a free-standing (001) film of 6 cation layers cut from tetragonal (P42/nmc) Hf0.5Zr0.5O2, indexed on a 3.6 × 3.6 × 5.2 Å cell, Hf and Zr in alternate planes, with 1 × (O replaced by NH) on each face per 26 Å² cell by r²SCAN+rVV10 (remark: not checked against measurements) → ⟨d$_M$–NH⟩ for surface μ_2-NH 2.12 Å, average Bader charge per surface NH group with 2 cation neighbors -1.17 e, mean d(M–O_2c) at the surface 2.01 Å, average net atomic charge (Bader) of surface oxygen with 2 cation neighbors -1.27 e, mean d(M–O_4c) at the surface 2.23 Å, average net atomic charge (Bader) of surface oxygen with 4 cation neighbors -1.34 e